Simulation summary

Within r²SCAN, a Zn atom (bonded to 4 O; 3.66 Å from the defect) at an O vacancy (charge +2; the missing O was bonded to 2 In, 1 Ga and 1 Zn; nearest metals In at 2.2 Å, Ga at 2.3 Å, In at 2.3 Å, Zn at 2.9 Å and Zn at 3.4 Å) in amorphous 2:1:3 indium-gallium-zinc oxide (remark: such values missed their lab check; a learned potential made the glass; includes a lasting rearrangement of the glass) is found to have a quadrupole coupling C_Q of ⁶⁷Zn of 18.2 MHz and a field-gradient asymmetry η of 0.70.
A Zn atom (neighbours O at 1.93, 1.95, 2.02 and 2.05 Å; nearest metal In at 3.04 Å; 2.35 Å from the defect) at interstitial H (charge +1; as a hydroxyl; nearest metals Zn at 2.4 Å, Zn at 2.5 Å, Ga at 2.6 Å, In at 2.7 Å and In at 2.8 Å) in amorphous 4:2:3 indium-gallium-zinc oxide was studied in LAK on r²SCAN geometries (remark: such values missed their lab check; a learned potential made the glass; the sign means little, as η is near 1), where its quadrupole coupling C_Q of ⁶⁷Zn equals 19.3 MHz and its field-gradient asymmetry η equals 0.92.
A Zn atom (bonded to 4 O; 2.86 Å from the defect) at an O vacancy holding two H (charge +2; as one H on metal and a hydroxyl; the missing O was bonded to 2 In, 1 Ga and 1 Zn; nearest metals Ga at 1.7 Å, Zn at 2.2 Å, In at 2.3 Å, In at 2.3 Å and In at 3.7 Å) in a-InGaZnO$_{4}$ obtained at a quenching rate of 270 K ps⁻¹ was studied in LAK on r²SCAN geometries (remark: such values missed their lab check; a learned potential made the glass), where its quadrupole coupling C_Q of ⁶⁷Zn equals 21.9 MHz.
A Zn atom (neighbours O at 1.88, 2.04, 2.18 and 2.21 Å; H at 1.93 Å; nearest metal Ga at 2.85 Å; 1.93 Å from the defect) at an O vacancy holding one H (charge +1; as H on metal; the missing O was bonded to 2 In and 2 Zn; nearest metals Zn at 2.0 Å, In at 2.2 Å, In at 2.2 Å, Zn at 2.5 Å and Zn at 3.5 Å) in amorphous 2:1:1 indium-gallium-zinc oxide was studied in HSE06 on r²SCAN geometries (remark: such values missed their lab check; a learned potential made the glass; the sign means little, as η is near 1), where its quadrupole coupling C_Q of ⁶⁷Zn equals -33.2 MHz and its field-gradient asymmetry η equals 0.85.
A Zn atom (bonded to 4 O; 3.82 Å from the defect) at an O vacancy (charge +2; the missing O was bonded to 1 In, 2 Ga and 1 Zn; nearest metals Zn at 2.0 Å, In at 2.1 Å, Ga at 2.2 Å, Ga at 2.3 Å and In at 3.7 Å) in amorphous In-Ga-Zn oxide (In:Ga:Zn = 3:1:2) was studied in r²SCAN (remark: such values missed their lab check; a learned potential made the glass; includes a lasting rearrangement of the glass), where its quadrupole coupling C_Q of ⁶⁷Zn equals 12.4 MHz and its field-gradient asymmetry η equals 0.68.
Within LAK on r²SCAN geometries, a Zn atom (neighbours O at 1.92, 1.95, 1.98 and 2.04 Å; nearest metal Zn at 2.75 Å; 2.43 Å from the defect) at interstitial H (charge +1; as a hydroxyl; nearest metals Zn at 2.4 Å, Zn at 2.4 Å, Zn at 2.6 Å, Zn at 2.7 Å and Zn at 2.7 Å) in amorphous oxide of In and Zn in the atomic ratio 1:5 (remark: such values missed their lab check; a learned potential made the glass) is found to have a quadrupole coupling C_Q of ⁶⁷Zn of 18.4 MHz and a field-gradient asymmetry η of 0.67.
A Zn atom (bonded to 4 O; 2.25 Å from the defect) at interstitial H (charge -1; as a hydroxyl; nearest metals Zn at 2.2 Å, Ga at 2.3 Å, Zn at 2.5 Å, Zn at 2.6 Å and Zn at 2.7 Å) in amorphous oxide of Ga and Zn in the atomic ratio 1:5 was studied in HSE06 on r²SCAN geometries (remark: such values missed their lab check; a learned potential made the glass; metals trap two of the electrons, and in HSE06 such forms are almost never as stable as charge +1; includes a lasting rearrangement of the glass), where its quadrupole coupling C_Q of ⁶⁷Zn equals -13.6 MHz.
Within r²SCAN with semicore states, a Zn atom (bonded to 4 O at 1.90 to 2.07 Å) in amorphous 1:3:6 indium-gallium-zinc oxide (melt-quench model no. 3, without defects) (remark: such values missed their lab check; a learned potential made the glass) is found to have a quadrupole coupling C_Q of ⁶⁷Zn of 21.9 MHz.
A Zn atom (bonded to 4 O; 2.94 Å from the defect) at an O vacancy holding one H (charge +1; as H on metal; the missing O was bonded to 1 Ga and 2 Zn; nearest metals Ga at 1.8 Å, Zn at 2.0 Å, Zn at 2.3 Å, Zn at 2.9 Å and Zn at 3.2 Å) in amorphous In-Ga-Zn oxide (In:Ga:Zn = 5:1:3) was studied in LAK on r²SCAN geometries (remark: such values missed their lab check; a learned potential made the glass), where its quadrupole coupling C_Q of ⁶⁷Zn equals 25.2 MHz.
Within HSE06 on r²SCAN geometries, a Zn atom (bonded to 4 O; 2.76 Å from the defect) at an O vacancy (charge 0; the missing O was bonded to 1 Ga and 2 Zn; nearest metals Zn at 1.3 Å, Ga at 1.8 Å, Zn at 2.8 Å, Ga at 3.0 Å and Zn at 3.1 Å) in amorphous Ga-Zn oxide (Ga:Zn = 2:1) (remark: such values missed their lab check; a learned potential made the glass; includes a lasting rearrangement of the glass) is found to have a quadrupole coupling C_Q of ⁶⁷Zn of -34.8 MHz.
Within HSE06 on r²SCAN geometries, a Zn atom (bonded to 4 O; 2.91 Å from the defect) at interstitial H (charge -1; as a hydroxyl; nearest metals Ga at 2.4 Å, Zn at 2.4 Å, Zn at 2.6 Å, Zn at 2.7 Å and Zn at 2.9 Å) in amorphous 2:1:2 indium-gallium-zinc oxide (remark: such values missed their lab check; a learned potential made the glass; metals trap two of the electrons, and in HSE06 such forms are almost never as stable as charge +1; includes a lasting rearrangement of the glass) is found to have a quadrupole coupling C_Q of ⁶⁷Zn of -20.5 MHz.
A Zn atom (bonded to 4 O; 3.60 Å from the defect) at an O vacancy (charge +2; the missing O was bonded to 1 In and 3 Zn; nearest metals Zn at 1.7 Å, In at 2.0 Å, Zn at 2.6 Å, Zn at 3.1 Å and Zn at 3.2 Å) in amorphous In-Zn oxide (In:Zn = 1:3) was studied in LAK on r²SCAN geometries (remark: such values missed their lab check; a learned potential made the glass), where its quadrupole coupling C_Q of ⁶⁷Zn equals 30.1 MHz.